{"formula": "Li2AuTaSe2S2", "sg": "Fmm2", "case": "on the lattice of Li2AgTaSe2S2", "xc": "DFT-HSE06", "computed min. direct gap [eV]": 1.835, "hole effective mass (harmonic mean over directions) [mₑ]": 0.942}
{"formula": "SrLa₂Cu₃Ag₃", "sg": "P-62m, no. 189", "xc": "WC", "electronic DOS in a window of about ±0.2 eV centered on the Fermi energy [states/eV per atom]": 0.651}